Computed values

Q: What does GGA-PBEsol give for indium aluminum gallium oxide (In2AlGa5O12) (P1) (remark: doubtful: it includes the strain energy of another functional's geometry)?
A: The energy of mixing from InGa3O6 and InAl3O6 in the Cm structure is -1.945 meV/atom.